Simulation summary

We ran HSE06 hybrid DFT on Rb₃AgTe₂ in R-3c, #167 and found that its theoretical band gap is 2.78 eV.